Computed values

[HSE06] MgZnO2 (Pmc21): magnetic moment = 0.00 μB per atom
[r2SCAN] Zn2Cu2Y5Ca (P4/mmm, No. 123): formation energy = -0.21 eV per atom
[HSE06] LaKTe2 (P-3m1, No. 164): computed band gap = 2.23 eV
[HSE06] PaO5I (P2_12_12_1, No. 19): computed band gap = 4.27 eV
[r2SCAN] CsMgI3 (P63/mmc): magnetic moment = 0.00 μB per atom
[r²SCAN+rVV10] LaSrBr5 (P2_1/m, No. 11): magnetic moment = 0.00 μB per atom
[r2SCAN] NiLaBN (P4/nmm, No. 129): formation energy = -1.04 eV per atom
[an optimally tuned hybrid (PBE-based)] ordered Mg0.5Hg1.5F3 (R32, No. 155): tuned share of exact exchange at short range = 41.2 %, spread of the Wannier function that it's tuned on = 2.50 Å²
[r2SCAN] n = 3 Ruddlesden-Popper Ti3Ca4O10: magnetic moment = 0.00 μB per atom
[r²SCAN+rVV10] CuThSi (P6_3/mmc, No. 194): volume = 20.1 Å³ per atom
[PBEsol] Bi2ZnBa2 (Ibam, No. 72): formation energy = -0.78 eV per atom
[r²SCAN+rVV10] V2UO8 (Pnma, No. 62): lowest optical vibration = 45 cm⁻¹, highest vibration at Γ, with the longitudinal shift = 1041 cm⁻¹
[r²SCAN, of the electrons alone, at long wavelengths] scheelite VSmO4: refractive index = 2.135, birefringence = 0.087
[r2SCAN] Ti4N3H (Pm-3m, No. 221): formation energy = -1.55 eV per atom
[derived from VASP (r²SCAN) and from harmonic phonons (PBEsol)] TaTiB4 (Immm, No. 71): harmonic heat capacity per volume at 298 K by PBEsol = 2.87 MJ/(m³·K)
[LDA] Tc2H (P-31m, No. 162): density = 11.11 g/cm³, states at Fermi level = 0.50 per eV per atom